First-principles data

Within G₀W₀@r2SCAN + r2SCAN+rVV10 relaxation energies, interstitial N in tetragonal ordered Ga₀.₅Al₀.₅Sb (P-4m2, no. 115) (an ordered alloy) (remark: a lower state may be missing; spin-orbit coupling matters here, and is left out; a charge may not be stable; not converged with the cell's size; not checked against measurements) is found to have a (0/1+) level relative to the valence band maximum of 0.12 eV.

a 180° wall with an (100) wall plane in the polar o-phase (Pca2_1) of HfO₂ (with the tetragonal pattern kept and the polar layers shifted by half a cell, at -1% biaxial strain across the polar axis) was studied in DFT-PBEsol (remark: not checked against measurements; the functionals may have ended in unlike forms of the wall), where its domain wall formation energy (DWE) equals 500.8 mJ/m².

A surface Si atom (bonded to 3 Co and 2 Si, and to N of the adsorbate; 0.1 Å above the adsorbate-free surface's top heavy atom; one of 3 alike) beside intact adsorbed ZrCp(NMe2)3 on bare CoSi2(111), ending in a Si-Co-Si trilayer (coverage 0.91 per nm²) was studied in r2SCAN+rVV10 (remark: partly dissociated, with a bond stretched by over 18%), where its distance from Si to its nearest bonded Co neighbour equals 2.26 Å, its largest bond length d(Si–Co) equals 2.29 Å, its length of the shortest silicon–silicon bond equals 2.59 Å, its largest bond length d(Si–Si) equals 2.60 Å and its r(Si_surf–N_ads) equals 1.87 Å.

the SiCl₃OSiCl₂ + Cl channel of gas-phase (SiCl₃)₂O dissociation (parent molecule: hexachlorodisiloxane) was studied in CCSD(T)//ωB97X-D3(BJ) (remark: not checked against measurements), where its bond strength (BDE, 0 K) equals 4.82 eV.

Substitutional S on the O site neighboring substitutional N on the O site in zincite (zinc oxide) (in its lowest form at each charge) was studied in DFT-r2SCAN (remark: not checked against measurements), where its relaxation volume in charge state -1 with the Fermi level at the valence band maximum equals 11.9 Å^3, its relaxation volume for q = -1, E_F at the CBM equals 10.3 Å^3, its dΔE_f/dε for (001) in-plane biaxial strain (positive in tension), q = -1, ε_F = 0 at the VBM equals -100 meV/%, its lowest slope of formation energy vs. tensile strain among defect orientations, uniaxial stress along [100], charge -1, Fermi level at the valence band maximum equals -34 meV/% and its formation energy change per unit tensile strain under [100] uniaxial stress, highest value over orientations, q = -1, E_F at the valence band maximum equals -22 meV/%.

H₂ on H-terminated 4H-SiC(0001), all top-layer Si dangling bonds capped by H (coverage 1.02 per nm², intact) was studied in ωB97M-V//r2SCAN+rVV10 (remark: not checked against measurements), where its adsorption energy, defined as E(adsorbate/surface) − E(surface) − E(free adsorbate) equals -0.04 eV.

Within TASK, CaNiIn4 (Cmcm) (remark: not checked against measurements) is found to have a Sharvin conductance per unit area through the (111) plane of 0.513 ×10¹⁵ S/m² and a ⟨G/A⟩ in the ballistic limit, averaged over all plane normals of 0.461 ×10¹⁵ S/m².

An ordered monolayer of the phosphonic acid C6H2F5O3P (R-PO(OH)2 → RPO3H* + H*, R = pentafluorophenyl, H* on a surface anion) on unmodified ZrO₂(-111) in the monoclinic phase (2.25 molecules per nm², 1 per cell) was studied in rev-vdW-DF2 (remark: protons moved, so the layer isn't quite the equation's product), where its average number of bonds to the surface equals 3 per molecule and its average O(molecule)–Zr(surface) bond distance equals 2.19 Å.

The band of the Al-O stretch of OH bonded to Al and In (one mode per cell) at the reacting site before the step O-AlCl2* + H2O → O-AlCl(OH)* + HCl (earlier: AlCl3 monomer binds at O-H and loses Cl as HCl) on amorphous InGaZnO4 with 6.9 OH per nm² (1.2 nm² cell) was studied in DFT-PBEsol (remark: not checked against measurements; one small patch, and a learned potential made the glass), where its surface-normal component of the infrared intensity per cell equals 45 km/mol.

The ligand transfer F* + Hacac → acac* + HF, which hands acac to a top Al atom (originally bonded to 3 N and 3 F) on 3/4-ML F-covered AlN(0001) (ML = one F per top Al) (1.33 nm² cell) was studied in ωB97M-V//r2SCAN+rVV10 (remark: r2SCAN+rVV10 missed its lab check on barriers; a bond has opened before the start, over an unknown barrier; the barrier may be largely the molecule's release from another site; the polar slab has an unscreened field), where its activation energy from the adsorbed state equals 0.51 eV, its transition state energy with respect to the separated reactants equals -3.23 eV and its E_TS − E_products(ads) equals 0.37 eV.

Within RPBE, S substituting for Cu at the Σ5 (310)[001] symmetric tilt grain boundary in θ-CuAl2 (1.1 solute atoms per nm²) (remark: not checked against measurements; may include another fault beside the boundary) is found to have a segregation energy at the most favorable site relative to the corresponding bulk CuAl₂ site, negative if segregating of -0.66 eV.

Within DFT-r2SCAN, substitutional Ti on the Si site in sinoite (disilicon dinitride oxide) (net spin 0 μB at charge 0 and 1 μB at charge -1) (remark: such barriers missed their lab check, and real ones can be far lower) is found to have an electron capture barrier E_b (classical, CCD, initial charge state q = 0) of 0.21 eV and a Marcus barrier for conduction-band electron capture by the 0 charge state of 0.18 eV.

Within RPBE//rev-vdW-DF2, hfac* → CF₃C(O)CC(CF₃)O* + H* on the Ir(100) surface (hfac: hexafluoroacetylacetonate) (remark: not checked against measurements) is found to have a ΔE_rxn (species adsorbed separately) of -0.03 eV.

A free-standing 0.68 nm thick (100) film of cubic hafnium nitride (Fm-3m, no. 225) (3 atomic layers, 300 K, current along [011]) was studied in PBEsol on rescaled r2SCAN geometries (remark: not checked against measurements), where its ballistic electrical conductance per unit transverse length equals 8.36 G₀/nm, its ballistic conductance per unit cross-sectional area equals 0.962 ×10¹⁵ S/m², its ballistic G/A as a fraction of the bulk value equals 0.822 and its conductivity ratio σ/σ_bulk assuming equal, constant relaxation times equals 0.696.

an O vacancy with added N near the interface of GeO2 on Ge(001) (0.4 Å into the amorphous GeO2 from interface 1) was studied in TASK (remark: one site in one model; one charge is only metastable; the same calculation in HSE06 missed its lab check), where its +1/0 trap level above the germanium valence band edge equals -0.50 eV, its +1/-1 trap level above the germanium valence band edge equals -0.29 eV and its 0/-1 trap level above the germanium valence band edge equals -0.09 eV.

A Ga atom (bonded to 4 O; 2.57 Å from the defect) at an O vacancy (charge +2; the missing O was bonded to 3 In and 1 Ga; nearest metals In at 2.4 Å, In at 2.5 Å, Ga at 2.6 Å, In at 2.8 Å and Zn at 3.4 Å) in amorphous In-Ga-Zn-O (In:Ga:Zn = 5:1:6) was studied in HSE06 on r2SCAN geometries (remark: such values missed their lab check; a learned potential made the glass; the sign means little, as η is near 1), where its ⁷¹Ga quadrupole coupling constant (C_Q) equals -25.7 MHz.